Simulation summary

* α-cristobalite silica, +3% shear, axes [001] and [110]: r²SCAN conduction-band effective mass 0.53 m_0; vs measured: SiO2 (amorphous): electron mass 0.5 m_e (film, tunnelling effective mass, thermally grown thin oxide, Fowler-Nordheim tunnelling)
* ordered NbHfS3.5Te0.5 (space group No. 6): rVV10 near-Fermi-level density of states (DOS, window half-width ≈ 0.4 eV) 0.629 states/eV per atom, Hill-averaged shear modulus G_H 17.06 GPa, Hill-averaged Young's modulus 45.16 GPa, Hill-averaged Poisson ratio 0.324
* MgPb2SnTe3S (space group Pm): DFT-LDA hole eff. mass (directional harmonic avg.) 0.192 m_0
* Ga4TeSe3 (space group R3m): B1WC calculated bandgap energy 1.64 eV